Simulation summary

formula; symmetry; functional; computed VBM–CBM gap [eV]
Fe2Mn3SiO8; Imm2; r2SCAN+U; 0.6